DFT results

formula; system; method; remark; log10(k_rev/s⁻¹) at 300 °C, per site at unit coverages
reaction Ru(C6H6)(tmm)* → Ru(cyclo[CCHCHCHCHCH])(tmm)* + H* on Ru(0001); tmm: trimethylenemethane; harmonic transition-state theory on optB88-vdW//rev-vdW-DF2; "the same calculation in rev-vdW-DF2 missed its lab check on barriers; an adsorbate's ring lies on the surface, and has nearly left its metal"; -18.8
CH3CH2I* → CH2CH2I* + H* on Rh(111) precovered with 3.0 PF3/nm²; 1.01 nm² cell; harmonic transition-state theory on optB88-vdW//rev-vdW-DF2; "the same calculation in rev-vdW-DF2 missed its lab check on clean surfaces' barriers; an adsorbed state may be short-lived; further bonds break past the saddle"; 9.0